Mg2Cu4SiGeS6Se2 (Cm), at 15 GPa; DFT-PBEsol; average volume per atom 16.2 Å³/atom
Mg3NiO4 (Cmmm); DFT-r2SCAN; average volume per atom 9.2 Å³/atom